{"compound": "Zr2WRu5B2", "space_group": "P4/mbm", "method": "r²SCAN", "volume [Å3/atom]": 14}